When Ag1 Dy1 Ra1 S3 (space group C2/m, no. 12) is calculated with r2SCAN+rVV10, the effective mass of electrons is 0.46 m₀.

When Pd2 S3 Sn1 (space group P$\bar{3}$m1, no. 164) is calculated with r²SCAN, the elastic stiffness constant C$_{11}$ is 85.4 GPa, the elastic stiffness constant C$_{12}$ is 54.9 GPa, the elastic stiffness constant C$_{13}$ is 38.1 GPa, the elastic stiffness constant C$_{33}$ is 69.3 GPa, the elastic stiffness constant C$_{44}$ is 33.2 GPa and the elastic stiffness constant C$_{14}$ is 6.3 GPa.

We ran HSE06 on B2 O6 S1 (space group Ibam, no. 72) and found that its computed minimum direct band gap is 8.77 eV and its computed energy gap including spin-orbit interaction is 8.77 eV.

We ran r²SCAN on F6 Ir1 Li1 Pd1 (space group P$\bar{3}$1c, no. 163) and found that its valence-band separation E$_{v1}$ − E$_{v2}$ within the VBM spin channel is 0.00 eV.

We ran r2SCAN+rVV10 on Be1 Se1 (space group P$\bar{3}$m1, no. 164) and found that its ⟨q$_{Bader}$⟩(Be) is 1.64 e and its ⟨q$_{Bader}$⟩(Se) is -1.64 e.

When Ag1 Cl6 Na1 Pu1 (space group P$\bar{3}$1c, no. 163) is calculated with r2SCAN+U, the local magnetic moment on Ag is -0.03 μ_B and the local magnetic moment on Pu is 3.91 μ_B.

When Cd1 F6 Ir1 (space group R$\bar{3}$, no. 148) is calculated with r2SCAN shifted to the HSE06 gap, the static refractive index n(0) is 1.67, the high-frequency dielectric constant is 2.79, the index of refraction n for 589 nm light is 1.83, the birefringence in the long-wavelength limit is 0.037, the birefringence Δn at 589 nm is 0.256 and the optical absorption edge at 1 μm⁻¹ (direct transitions only) is 2.11 eV.

When Hf3NiRh2Ga3 (space group P-62m) is calculated with r²SCAN, the ⟨q$_{Bader}$⟩(Hf) is 1.65 e, the ⟨q$_{Bader}$⟩(Ni) is -0.90 e, the ⟨q$_{Bader}$⟩(Rh) is -1.67 e and the ⟨q$_{Bader}$⟩(Ga) is -0.24 e.